Calculated properties

With HSE06-D3(BJ)//r²SCAN+rVV10, we obtain for the reaction Si-H* + MoO2Cl2 → Si-MoO2Cl* + HCl on Si(110) surface with each topmost Si atom capped by one hydrogen atom (1.25 nm² cell) (remark: r2SCAN+rVV10 missed its lab check on barriers; a higher saddle may lie on the way; a spin crossing wasn't calculated; from a constrained structure, not a true saddle) an activation energy E_a referenced to the adsorbed state of 0.72 eV and an apparent activation energy relative to the separated reactants of 0.21 eV.